{"compound": "the reaction MoOF4* → MoF4* + O* on Mo(110) precovered with 10.7 O per nm²", "system": "1.12 nm² cell", "method": "optB88-vdW//rev-vdW-DF2", "remark": "the same calculation in rev-vdW-DF2 missed its lab check on clean surfaces' barriers; the layer rearranges into a higher form than its reference, and a lower one may exist; an adsorbed state may be short-lived; the layer has a lower arrangement that the search missed", "reaction barrier measured from the adsorbed reactant [eV]": 0.81}
{"compound": "CH3NH2* → CH3NH* + H* on Al/Ru-terminated RuAl(110)", "method": "r²SCAN+rVV10//rev-vdW-DF2", "remark": "the same calculation in rev-vdW-DF2 missed its lab check; the slab's lower magnetic state isn't used", "reaction barrier measured from the adsorbed reactant [eV]": 1.14, "energy of the activated complex relative to the reactant in the gas phase [eV]": -0.22}
{"compound": "the reaction Rh(CH2CHCHCH2)(Cp)* → Rh(cyclo[CCHCHCHCH])(CH2CHCHCH2)* + H* on Rh(111) precovered with 10.2 O per nm²", "system": "1.57 nm² cell", "method": "RPBE//rev-vdW-DF2", "remark": "an adsorbate's ring lies on the surface, and has nearly left its metal; only an estimate, as no saddle converged; the reactant is unbound in this method, so this means little", "reaction barrier measured from the adsorbed reactant [eV]": 0.81}
{"compound": "SiH3SiH2SiH2* → SiH3SiH2* + SiH2* on the Mo/Si-terminated tetragonal MoSi2(110) surface", "method": "r²SCAN+rVV10//rev-vdW-DF2", "remark": "the same calculation in rev-vdW-DF2 missed its lab check; a bond is so stretched that an adsorbate may be little more than its pieces", "reaction barrier measured from the adsorbed reactant [eV]": 0.55}